DFT results

r2SCAN gives trigonal TiVCSi (P-3m1) (-2.4% [0001] uniaxial strain) a mean transverse strain ε_trans of 0.752 %.
r2SCAN gives tetragonal In2SbAs (P-4m2) (+1% [110] uniaxial strain) a mean transverse strain ε_trans of -0.362 %.